DFT results

r2SCAN meta-GGA predicts that rhombohedral B2 C1 Ce1 (space group R-3m, #166) has a reflectivity (450 nm) of 44 %, a reflectivity (550 nm) of 48 %, a reflectivity (633 nm) of 45 % and a reflectivity (650 nm) of 46 %.

r2SCAN+rVV10 predicts that monoclinic Ir1 La4 P1 S2 (space group P2/m, #10) has a reflectivity (450 nm) of 36 %, a reflectivity (550 nm) of 33 %, a reflectivity (633 nm) of 27 % and a reflectivity (650 nm) of 26 %.

r2SCAN meta-GGA predicts that tetragonal Al2 Pd9 Zr1 (space group P4/mmm, #123) has a reflectivity (450 nm) of 63 %, a reflectivity (550 nm) of 63 %, a reflectivity (633 nm) of 59 % and a reflectivity (650 nm) of 58 %.

r2SCAN meta-GGA predicts that orthorhombic Co1 Fe1 Ni1 Ti1 (space group Pmmm, #47) has a reflectivity (450 nm) of 60 %, a reflectivity (550 nm) of 64 %, a reflectivity (633 nm) of 61 % and a reflectivity (650 nm) of 61 %.